Computed values

Q: What does hybrid DFT (HSE06) give for SrCo2SbF8 [P-1]?
A: The computed gap of one spin is 4.56 eV.

Q: What does hybrid DFT (HSE06) give for Ba2GdO4 [I4/mmm]?
A: The computed gap of one spin is 5.27 eV.